Calculated properties

AlB2-type zirconium boride (11-22) | r2SCAN meta-GGA | surface energy σ 3.07 J/m2
Na₂CuVSe₄ (20-1) (C2, #5) | r2SCAN+rVV10 | surface energy σ 0.21 J/m2
LaGe₃ (10-14) (R-3m, #166) | r2SCAN meta-GGA | surface energy σ 0.59 J/m2
NaLi₄Ti₄Ga₆ (001) (P4/mmm, #123) | r2SCAN+rVV10 | surface energy σ 0.28 J/m2